Q: What does OFR2 give for CuPt-type GaAs0.5Sb0.5?
A: The atomic volume is 25.3 Å^3/atom.

Task: estimate the HSE06 result for ordered In0.75Ga0.25Sb in P-43m, cubic (remark: doubtful: it includes the strain energy of another functional's geometry).
Answer: E_f -0.22 eV per atom